{"formula": "amorphous indium zinc oxide with an atomic In:Zn ratio of 5:1", "case": "O atom (neighbours Zn at 2.00 Å (which has 4 O), In at 2.03 Å (5 O), In at 2.23 Å (6 O), In at 2.39 Å (6 O); 2.11 Å from the defect) at an O vacancy (charge +2; the missing O was bonded to 4 In; nearest metals In at 1.8 Å, In at 2.4 Å, In at 2.9 Å, In at 3.0 Å and Zn at 3.2 Å)", "xc": "r²SCAN ΔSCF", "remark": "not checked against measurements; a learned potential made the glass; without the cell's charged background, about 0.2 eV higher per unit of positive charge", "O 1s core-level shift (CLS) from the mean O binding energy in the pristine film [eV]": 0.28}
{"formula": "a-In–Ga–Zn–O with cation ratio In:Ga:Zn = 10:1:1", "case": "O atom (of a hydroxyl; neighbours In at 2.14 Å (which has 6 O), In at 2.25 Å (6 O), In at 2.30 Å (6 O); H at 0.989 Å; 0.99 Å from the defect) at interstitial H (charge +1; as a hydroxyl; nearest metals In at 2.4 Å, In at 2.6 Å, In at 2.7 Å, In at 2.8 Å and In at 3.1 Å)", "xc": "HSE06 ΔSCF on r²SCAN geometries", "remark": "a learned potential made the glass; without the cell's charged background, about 0.2 eV higher per unit of positive charge", "O 1s core-level shift (CLS) from the mean O binding energy in the pristine film [eV]": 1.92}